Calculated properties

SnSb<sub>2</sub>Se<sub>2</sub>Te<sub>2</sub> (space group R-3m, No. 166); DFT-LDA; volume per atom 27 Å^3/atom
SrBaZr<sub>2</sub>O<sub>6</sub> (space group P4/mmm, No. 123); rigid-ion Morse (force field) (remark: doubtful); ΔE vs. Amm2 order 0.308 meV per atom